First-principles data

[PBEsol] rhombohedral NaInS₂ [R-3m]: energy of formation = -0.9 eV/atom
[HSE06+D3(BJ)] monoclinic Sc₂In₂Se₅S [Cm]: energy of formation = -1.3 eV/atom
[AM05] tetragonal Ag₂TlPO₄ [I-42m]: energy of formation = -1.2 eV/atom
[SevenNet-0 (machine-learned potential)] rhombohedral Ga₅P₄Bi [R3m]: energy of formation = -0.3 eV/atom
[PET-OMat-S (machine-learned potential)] hexagonal ScNiAl [P-62m]: energy of formation = -0.6 eV/atom
[LDA] Ag2HgGeS4 [I-42m]: energy of formation = -0.3 eV/atom
[PBEsol] trigonal In₅AlSb₆ [P3m1]: energy of formation = -0.1 eV/atom
[vdW-DF2] manganese titanate-I (remark: doubtful: it includes the strain energy of another functional's geometry): energy of formation = -2.9 eV/atom; vs experimental value: formation enthalpy -1355.6 kJ/mol (298 K)